Computed values

r2SCAN gives orthorhombic La5Sn3O in Fmmm, orthorhombic a lattice parameter a of 12.35 angstrom, a length of lattice vector b of 12.35 angstrom and a c of 14.55 angstrom.

rev-vdW-DF2 predicts that a neutral S vacancy (site 6 of 6) in monoclinic HfSnS3Te in Cm, monoclinic (24-atom supercell, referenced to the pure elements) (remark: doubtful: it includes the strain energy of another functional's geometry) has a defect formation energy of 4.46 eV.

HSE06+D3(BJ) gives monoclinic NbWS3Se in Pm, monoclinic a calculated bandgap energy of 0.00 eV.

r2SCAN predicts that trigonal PtCu4Ga in P-3m1, trigonal has a lattice parameter a of 4.164 angstrom, a c of 5.064 angstrom, a volumetric mass density of 11.33 g/cm^3, a mean NN distance of 2.482 angstrom and a closest atom–atom distance of 2.457 angstrom.

r2SCAN gives monoclinic La4Pd4ZnSn3 in Pm, monoclinic an E_form of -0.91 eV atom⁻¹.

PET-OMat-S (machine-learned potential) gives the (10-10) facet of β-sodium azide (8.4-Å-thick slab) a surface energy σ of 0.40 J/m2.

PBEsol predicts that the (100) facet of tetragonal BaCuAlSi2 in I-4m2, tetragonal (8.7-Å-thick slab) has a surface energy σ of 0.91 J/m2.

HISS gives Sn on the Ga site in tetragonal CaPtPdGa2 in I-4m2, tetragonal (substitution level 1/10) a N(E) within ~0.4 eV of E_F of 0.395 states/eV per atom.

r2SCAN predicts that monoclinic Pb3SSe2 in C2/m, monoclinic has a calculated bandgap energy of 0.67 eV.

PBEsol gives In on the Zn site in tetragonal CdZnS2 in I-4m2, tetragonal (substitution level 1/8) a ΔE_sub of 1.18 eV.

rev-vdW-DF2 predicts that Hf on the W site in hexagonal W2Fe3Si in P63/mmc, hexagonal (dopant: Hf, 25%) has a N(E) within ~0.4 eV of E_F of 1.101 states/eV per atom, a spin polarization near E_F of -23.38 %, a net magnetic moment of the simulation cell (spin only) of 7.525 μB and a highest spin moment of any atom of 1.367 μB.

PBEsol predicts that rhombohedral Cd2Hg2STe3 in R3m, rhombohedral (remark: without LO-TO splitting) has an ω_max(Γ) of 261 cm^-1.